Simulation summary

PBEsol gives Al$_2$Ag$_2$S$_3$Te (C2) a K$_0$ of 65 GPa.